Simulation summary

Formula; Space group; Functional; Volume per atom [Å³ per atom]
Cd4Mg3S2Se5; R3m; HSE06; 21.1